Computed values

When the reaction O-H* + AlMe2(OiPr) → O-AlMe2* + iPrOH (AlMe2(OiPr) = isopropoxodimethylaluminium) on amorphous SiO<sub>2</sub> with 4.1×10¹⁴ OH/cm² (1.45 nm² supercell, gas pressure 10 Pa) is calculated with transition-state theory on HSE06-D3(BJ)//r2SCAN+rVV10 (remark: r2SCAN+rVV10 missed its lab check on sticking probabilities; an upper limit; no saddle was found; one patch of a glass that a learned potential made; the slab has a lower form), the log10 of the reaction probability per collision (250 °C) is 0.0.
We ran HSE06 on r2SCAN+rVV10 geometries on wurtzite GaN with Sc on 45.8% of the cation sites (stress-free, one quasi-random Ga26Sc22N48 cell) (remark: this method missed its lab check) and found that its calculated band gap (counting any defect levels) is 3.9 eV.
When the gas-phase dissociative electron attachment e⁻ + GeF(dmamp) → Ge(dmamp)⁻ (rearranged) + F (dmamp: 1-dimethylamino-2-methyl-2-propoxo) is calculated with B2GP-PLYP-D3(BJ)//ωB97X-D3(BJ) (remark: not checked against measurements), the thermochemical threshold energy at 0 K is 5.66 eV.
We ran rev-vdW-DF2 on AlH(CH<sub>3</sub>)<sub>2</sub>Cl* → Al(CH<sub>3</sub>)<sub>2</sub>Cl* + H* on the Al-terminated θ-CuAl<sub>2</sub>(001) surface (remark: this method missed its lab check; an adsorbate has partly split) and found that its activation barrier from the adsorbed reactant is 0.43 eV.
We ran ωB97X-D3(BJ) on the gas-phase protolysis ZnCl2 + HN(CH3)2 → Zn(N(CH3)2)Cl + HCl and found that its reaction entropy at 298 K and 1 bar is -1.2 J/(mol K) and its zero-point contribution to the reaction enthalpy is -14.8 kJ/mol.
We ran vdW-DF2 on atomic S adsorbed on bare cubic TaN(100), distorted (coverage 0.65 per nm²) (remark: the thin slab distorts; the surface is metastable, as it has a lower form) and found that its shortest bond from adsorbate S to surface Ta is 2.20 Å.
When Cr on Al's site in alpha-Al2O3 (space group R-3c) (in its lowest form at each charge) is calculated with r2SCAN (remark: not checked against measurements), the relaxation volume (charge -1, Fermi level at the valence band top) is 7.6 Å³ and the relaxation volume (charge -1, Fermi level at the conduction band bottom) is -0.3 Å³.
When an intermediate of the gas-phase ligand exchange Ga(CH3)3 + TiCl4 → Ga(CH3)2Cl + Ti(CH3)Cl3 (singlet, with both the old and the new bonds) is calculated with ωB97X-D3(BJ), the Ga-C distance (bond that the reaction breaks) is 2.07 Å, the Ga-C Mayer bond order (bond that the reaction breaks) is 0.63, the Ti-Cl distance (bond that the reaction breaks) is 2.40 Å, the Ti-Cl Mayer bond order (bond that the reaction breaks) is 0.74, the Ga-Cl distance (bond that the reaction forms) is 2.38 Å and the Ga-Cl Mayer bond order (bond that the reaction forms) is 0.44.
When the gas-phase ion-pair formation e⁻ + iPr → C3H6⁺ + H⁻ + e⁻ (parent molecule: isopropyl radical) is calculated with ωB97M-V//ωB97X-D3(BJ) (remark: not checked against measurements), the thermochemical threshold energy at 0 K is 10.22 eV.
When gaseous SiMeCl (name: chloro(methyl)silicon) is calculated with ωB97M-V//ωB97X-D3(BJ), the adiabatic electron affinity is 0.72 eV.
We ran HSE06-D3//r2SCAN+rVV10 on butanal adsorbed on hydroxylated monoclinic HfO2(-111), with 2.3 terminal OH and 2.3 bridging OH per nm² (0.76 intact molecules per nm²) (remark: not checked against measurements; a bond of the surface opens) and found that its adsorption energy (negative if bound) is -1.58 eV.
We ran harmonic transition-state theory on r2SCAN+rVV10//rev-vdW-DF2 on the decomposition of chemisorbed or physisorbed CCN to surface-bound C2 and N on Ni/Si-terminated NiSi(111) (remark: the same calculation in rev-vdW-DF2 missed its lab check on barriers) and found that its log10 of the forward rate constant in s⁻¹ (200 °C) is -4.7, its log10 of the forward rate constant in s⁻¹ (300 °C) is -1.5, its log10 of the forward rate constant in s⁻¹ (400 °C) is 0.8 and its log10 of the backward rate constant in s⁻¹ (300 °C, per site at unit coverages) is 1.0.